At the r2SCAN meta-GGA level, the (100) surface of ZrRhAg2 (I4/mmm) (5.7 Å film) shows a mean NN distance of 2.704 Å, a film thickness t from the outermost nuclear positions of 4.089 Å and a min. internuclear distance of 2.573 Å. According to r2SCAN meta-GGA, Nb3Si2(1 0 0) surface (P4/mbm, #127) (thickness t = 16.8 Å) has a mean NN distance of 2.534 Å, a film thickness t from the outermost nuclear positions of 15.29 Å and a min. internuclear distance of 2.420 Å. According to DFT (PBEsol), a thin (11-20)-oriented layer of SrAu2Ga2Sn (about 9 Å thick, with silver in place of the outermost gold) has a mean NN distance of 2.767 Å, a geometric thickness (center to center of the outermost atoms) of 6.908 Å and a shortest interatomic distance between a substituted site and the remainder of the film of 2.602 Å. At the DFT (PBEsol) level, DyAgPb(11-20) surface (P6_3mc, #186) (thickness t = 4.8 Å) shows a mean NN distance of 2.961 Å, a film thickness t from the outermost nuclear positions of 2.872 Å and a min. internuclear distance of 2.918 Å.